Q: What does HSE06 give for AlCr$_{2}$VO$_{6}$ (R3, no. 146) (remark: not the ground state)?
A: The calculated energy gap between occupied and unoccupied states is 3.246 eV and the largest on-site spin moment is 2.501 μ_B.

Q: What does PBE give for CuAgO$_{2}$ (C2/m, no. 12)?
A: The smallest interatomic separation is 1.882 Å.

Task: estimate the PET-MAD-S 1.6 (machine-learned potential) result for the (11-20) facet of Al$_{3}$SbAs$_{2}$ (P3m1, no. 156) (8.3 Å thick film).
Answer: surface energy γ 0.71 J/m²

Task: estimate the r2SCAN result for a vanadium-for-Nb substitution in NbTaC (P3m1, no. 156) (sublattice concentration 1/9).
Answer: density of states N(E) averaged over approximately E$_{F}$ ± 0.4 eV 0.316 states/eV per atom

Q: What does r2SCAN give for Mo$_{6}$WC$_{7}$ (P-6m2, no. 187)?
A: The enthalpy of formation is -0.21 eV/atom.

Q: What does PBEsol give for the (010) facet of dimolybdenum carbide (Pbcn, no. 60) (12.1 Å thick film)?
A: The WF is 3.86 eV.
In the lab, Mo2C (phase not stated) shows a work function of 4.74 eV.

Q: What does PBE give for the (100) surface of CoFe (Cmmm) (5.6 Å film)?
A: The density of states N(E) averaged over approximately E$_{F}$ ± 0.2 eV is 1.142 states/eV per atom, the DOS spin polarization near E$_{F}$ is -64.03 % and the largest on-site spin moment is 2.812 μ_B.

Q: What does PBEsol give for SiSbAsO7 (P63)?
A: The atomic volume is 14.1 Å³/atom.

Task: estimate the revPBE result for the (10-10) facet of palladium ditelluride (P-3m1, no. 164) (17.7 Å thick film).
Answer: calculated energy gap 0.00 eV
In experiments on bulk PdTe2 (C6, P-3m1), the band gap is 0 eV (a metal, no gap).

Task: estimate the SevenNet-l3i5 (machine-learned potential) result for the (10-10) facet of ZnAu (P6$_{3}$/mmc, no. 194) (10.2 Å thick film).
Answer: surface energy γ 0.50 J/m²

Task: estimate the PBE result for the (010) facet of PdHfSi (Pnma, no. 62) (3.9 Å thick film).
Answer: nearest-neighbor distance averaged over all atoms 2.587 Å, slab thickness d between the centres of the outermost atoms 2.641 Å and smallest interatomic separation 2.515 Å

Q: What does PBE+D3 give for the (001) facet of Al$_{4}$GeO$_{8}$ (C2/m, no. 12) (7.6 Å thick film)?
A: The electron affinity (EA) is 4.78 eV.